At the r²SCAN level, B19 MoPt shows a median phonon energy weighted by contribution to the resistivity at 77 K of 18 meV.
At the r²SCAN level, Ti3Mn2Pt (P4/mmm) shows a median phonon energy weighted by contribution to the resistivity at 77 K of 12 meV.
According to r²SCAN, Zr3Cu2Zn (Fd-3m) has a median phonon energy weighted by contribution to the resistivity at 77 K of 9.9 meV.
According to r²SCAN, Cu3Si (tricopper silicide) (Pmmn) has a median phonon energy weighted by contribution to the resistivity at 77 K of 14 meV.